r2SCAN run on W7In8Se22 [P-6] finished: net magnetization = 0.00 μB/atom